DFT results

formula; functional; mixing enthalpy (reference states: Ni and Cu, both in space group Fm-3m) [meV atom⁻¹]
L10 CuNi; MEAM (force field); 40.29